Calculations on the (11-20) surface of PbCdSeTe (space group R3m) (4.4 Å film) with LDA yield an electron affinity of 3.41 eV.
With LDA, we obtain for ordered Hf0.5Zr0.5 (space group No. 187) (remark: doubtful: it includes the strain energy of another functional's geometry) an energy of formation of 0.05 eV/atom.
Calculations on Au3CuSn4 intermetallic (space group No. 12) with PBEsol yield a volume of 21.4 Å³/atom.
With PBE+D3(BJ), we obtain for MoWReS6 (space group Cm) a mean distance from Mo to its 6 nearest neighbours of 2.406 Å and a mean distance from W to its 6 nearest neighbours of 2.409 Å.